Calculated properties

## WTa2Si6, slab cut parallel to the (001) plane, thickness ≈ 13 Å, indexed as {0001} in the underlying hexagonal cell, Hf substituted for the outermost Ta
PBE results
density of states N(E) averaged over approximately E_F ± 0.2 eV: 0.437 states/eV per atom

## monoclinic Cu5Ni [#12], (010) facet, 7.5 Å slab
PBE results
density of states N(E) averaged over approximately E_F ± 0.2 eV: 0.463 states/eV per atom

## NiHf, slab cut parallel to the (001) plane, thickness ~8 Å, Zr replacing the outermost Hf atoms
PBEsol results
density of states N(E) averaged over approximately E_F ± 0.2 eV: 0.850 states/eV per atom

## Fe3CoB2 [Fmm2], (110) surface, 8.8 Å film
r2SCAN results
density of states N(E) averaged over approximately E_F ± 0.2 eV: 0.570 states/eV per atom
spin polarization near the Fermi level: -39.78 %
largest local spin magnetic moment μ_spin: 2.724 Bohr magnetons

## NbTa2Ge6, slab cut parallel to the (001) plane, thickness ≈ 14 Å, indexed as {0001} in the underlying hexagonal cell, Hf substituted for the outermost Ta
optB86b-vdW results
density of states N(E) averaged over approximately E_F ± 0.2 eV: 0.518 states/eV per atom

## orthorhombic ordered Hf0.5Ti0.5Si2 [#22], (110) facet, 6.3 Å slab
PBEsol results
density of states N(E) averaged over approximately E_F ± 0.2 eV: 0.533 states/eV per atom

## trigonal TaYBe2Si2 [#164], (11-20) facet, 7.4 Å slab
revPBE results
density of states N(E) averaged over approximately E_F ± 0.2 eV: 0.494 states/eV per atom

## orthorhombic AlMgB4 [#71]
r2SCAN results
density of states N(E) averaged over approximately E_F ± 0.2 eV: 0.120 states/eV per atom

## NbWS2Se2 [Cm], sheet, 2 layers
PBE+D3(BJ) results
density of states N(E) averaged over approximately E_F ± 0.2 eV: 0.546 states/eV per atom

## tetragonal NbWSi4 [#141], (001) facet, 8.0 Å slab
PBE results
density of states N(E) averaged over approximately E_F ± 0.2 eV: 0.424 states/eV per atom

## tetragonal CoMnTaSc [#99], (110) facet, 4.3 Å slab
PBE results
remark: doubtful
density of states N(E) averaged over approximately E_F ± 0.2 eV: 1.181 states/eV per atom

## Ni2Cu3, (001) film, about 13 Å thick ({110} on the underlying cubic axes), with Ir for the outermost Ni
PBEsol results
density of states N(E) averaged over approximately E_F ± 0.2 eV: 1.007 states/eV per atom

## tetragonal ordered Hf0.5Ti0.5N [#129], (100) facet, 7.8 Å slab
SCAN results
density of states N(E) averaged over approximately E_F ± 0.2 eV: 0.518 states/eV per atom

## full-Heusler Co2MnGe, (110) facet, 6.0 Å slab
PBEsol results
density of states N(E) averaged over approximately E_F ± 0.2 eV: 0.885 states/eV per atom
spin polarization near the Fermi level: 9.66 %
largest local spin magnetic moment μ_spin: 3.364 Bohr magnetons

## rhombohedral ordered Ta0.5Nb0.5C [#166], (010) facet, 9.4 Å slab
PBEsol results
density of states N(E) averaged over approximately E_F ± 0.2 eV: 0.387 states/eV per atom

## CrWB2 [Amm2], (010) surface, 4.5 Å film
PBE results
remark: doubtful
density of states N(E) averaged over approximately E_F ± 0.2 eV: 0.920 states/eV per atom

## rhombohedral ordered InP0.5Sb0.5 [#160]
LDA results
density of states N(E) averaged over approximately E_F ± 0.2 eV: 0.043 states/eV per atom

## Sr2CuO4 [I4/mmm], (001) surface, 18.6 Å film
PBE results
remark: doubtful
density of states N(E) averaged over approximately E_F ± 0.2 eV: 0.466 states/eV per atom

## trigonal GeSiCSn [#156]
WC results
density of states N(E) averaged over approximately E_F ± 0.2 eV: 0.070 states/eV per atom

## W2GeSi3, (010) film, about 12 Å thick ({110} on the underlying tetragonal axes), with Pt for the outermost Ge
PBEsol results
density of states N(E) averaged over approximately E_F ± 0.2 eV: 0.471 states/eV per atom

## orthorhombic AlRu3 [#71], (010) facet, 6.5 Å slab
optB88-vdW results
density of states N(E) averaged over approximately E_F ± 0.2 eV: 1.008 states/eV per atom

## Ag2CoSn [P4/nmm], (100) surface, 6.1 Å film
PBEsol results
density of states N(E) averaged over approximately E_F ± 0.2 eV: 0.898 states/eV per atom

## tetragonal CuO [#131], (101) facet, 7.6 Å slab
PBEsol results
density of states N(E) averaged over approximately E_F ± 0.2 eV: 0.688 states/eV per atom

## tetragonal VTa2C3 [#139], (110) facet, 6.5 Å slab
PBEsol results
remark: doubtful: the k-mesh, or the interpolation on it, may be too coarse
density of states N(E) averaged over approximately E_F ± 0.2 eV: 0.527 states/eV per atom